Simulation summary

Compound	Space group	Case	Functional	Remark	Result
amorphous In-Zn oxide (In:Zn = 1:5)	-	O atom (bonded to 2 In and 2 Zn; 3.30 Å from the defect) at an O vacancy holding two H (charge +2; as one H on metal and a hydroxyl; the missing O was bonded to 2 In and 2 Zn; nearest metals Zn at 1.8 Å, In at 2.4 Å, In at 2.4 Å, Zn at 2.8 Å and Zn at 3.6 Å)	HSE06 on r2SCAN geometries	such values missed their lab check; a learned potential made the glass	C_Q(¹⁷O) 4.40 MHz
beta-Si3N4	P63/m	Al on Si's site next to C on Si's site, net spin 1 μB at charge -2 and 0 μB at charge -3	r2SCAN + one-dimensional multiphonon theory with HSE06 coupling	the pair isn't bound at some charges; the repulsion is overstated; such values missed their lab check badly, and real capture can be far faster	direct NMP electron capture cross section, 300 K, charge state -2 7.1e-22 cm²